Computed values

harmonic transition-state theory on RPBE//rev-vdW-DF2 predicts that the bond scission of adsorbed AlCl3 that gives AlCl2* and Cl* on molybdenum (321) (remark: it probably has a faster way to split) has a log10 of the rate constant of the forward reaction in s⁻¹ at 200 °C of 10.9, a log10 of the rate constant of the forward reaction in s⁻¹ at 300 °C of 11.2, a log10 of the rate constant of the forward reaction in s⁻¹ at 400 °C of 11.4, a common logarithm of the rate constant of the back reaction in s⁻¹ per site, at 300 °C and unit coverages of 3.9 and a common logarithm of the reaction probability per molecule striking the surface from the gas at 300 °C of 0.0.